Calculated properties

CoMn [R3̄m, rhombohedral], using the CoAl cell parameters / PBEsol / electronic density of states near the Fermi level (within about 0.2 eV): 1.375 states/eV per atom / mean Fermi speed: 2.837 10⁵ m/s / spin polarization near EF: 36.92 % / largest atomic spin magnetic moment: 2.478 μ_B
A15 V₃Ga [Pm3̄n, cubic], NSP calculation / PBE / electronic density of states near the Fermi level (within about 0.2 eV): 1.922 states/eV per atom / energy relative to the ferromagnetically initialized configuration: 1.09 meV per V atom
CdGeCO [P3m1, trigonal] / RPBE / electronic density of states near the Fermi level (within about 0.2 eV): 0.629 states/eV per atom / mean Fermi speed: 3.022 10⁵ m/s
Ag₃Pd₃GaSb [R3m, rhombohedral] / PBE / electronic density of states near the Fermi level (within about 0.2 eV): 0.350 states/eV per atom
LaYCo4P4 [C2/m], no spin / PBE / electronic density of states near the Fermi level (within about 0.2 eV): 1.222 states/eV per atom / relative energy (reference: run with ferromagnetic initial moments): 76.58 meV per Co atom
MnCrS₂Br₂, 2D sheet, using the CoCrS₂Br₂ cell parameters / PBEsol / electronic density of states near the Fermi level (within about 0.2 eV): 0.574 states/eV per atom / spin polarization near EF: -32.02 % / largest atomic spin magnetic moment: 2.760 μ_B
Fe [Fm3̄m, cubic] / PBEsol (remark: doubtful) / electronic density of states near the Fermi level (within about 0.2 eV): 1.621 states/eV per atom / mean Fermi speed: 3.771 10⁵ m/s / modulus of rigidity (Hill average): 185.9 GPa / VRH Young's modulus: 467.5 GPa / elastic tensor component C11: 469.0 GPa / elastic tensor component C12: 246.4 GPa [measured: Fe (Im-3m): shear modulus 82 GPa (polycrystal, electrolytic); Fe (bcc, Im-3m): Young's modulus 200 GPa (average)]
LaHg₂ [P6/mmm, hexagonal], -2% equibiaxial strain in (0001) / r2SCAN / electronic density of states near the Fermi level (within about 0.2 eV): 0.756 states/eV per atom / mean Fermi speed: 4.543 10⁵ m/s / elastic strain energy: 8.044 meV per atom / mean biaxial stress (tension positive): -2.519 GPa